formula & system & method & interatomic distance R(Nb-H) for the bond cleaved during the reaction [angstrom] & MBO(Nb–H) for the bond broken during the reaction & Nb–Si separation for the bond created by the reaction [angstrom] & Mayer bond order of the Nb–Si bond formed in the reaction & Si–H separation for the bond created by the reaction [angstrom] & Mayer bond order of the Si–H bond formed in the reaction \\
\hline
reactant complex of the gas-phase insertion NbH3Cp2 + SiF2 → NbH2(SiHF2)Cp2 & multiplicity = 1 & ωB97X-D3(BJ) & 1.80 & 0.61 & 3.43 & 0.31 & 1.79 & 0.35 \\